Compound	System	Theory	Remark	Bader charge of Mg (ground state) [e]	Bader charge of Mg (with the core hole, counting its charge) [e]	Range of the initial-state Mg 2p3/2 shifts over the like atoms (highest less lowest) [eV]
bare, unpassivated (100) MgO	surface Mg atom (bonded to 5 O, and to O of the adsorbate; level with the adsorbate-free surface's top heavy atom; one of 3 alike) beside intact adsorbed Mo(CO)6, areal coverage of 0.71 per square nanometer	r2SCAN on r2SCAN+rVV10 geometries	a bond of the surface opens	1.69	2.29	0.06